Compound  Case  Theory  Remark  Result
clean TiN(100)  reaction HfCp(OMe)3 → C8H13HfO3* + H* (by C-H scission, with the H going to the surface's N; HfCp(OMe)3 = (cyclopentadienyl)trimethoxohafnium), 1.16 nm² cell, gas at 10 Pa  transition-state theory on optB88-vdW//r2SCAN+rVV10  r2SCAN+rVV10 missed its lab check on sticking probabilities; crowded by its periodic images; the product can fall back, so it assumes a further step that takes 1 s  log10 of the net rate per site in s⁻¹, ignoring competing reactions (150 °C) -14.5; log10 of the net rate per site in s⁻¹, ignoring competing reactions (250 °C) -11.9; log10 of the net rate per site in s⁻¹, ignoring competing reactions (350 °C) -10.1; log10 of the net rate per site in s⁻¹, ignoring competing reactions (450 °C) -8.9
shorted ZrO2 FeCAP (Pca21 phase, (001) orientation) with RhAl(110) on both sides  8 cation planes thick, CsCl-type RhAl strained to fit the film, abrupt single-domain model, polarization counted from cubic fluorite  LDA on r2SCAN+rVV10 geometries  the same calculation in HSE06 missed its lab check  electron barrier (interface that the polarization points away from) 1.35 eV; electron barrier (interface that the polarization points toward) 1.55 eV; hole barrier (interface that the polarization points away from) 2.46 eV; hole barrier (interface that the polarization points toward) 2.26 eV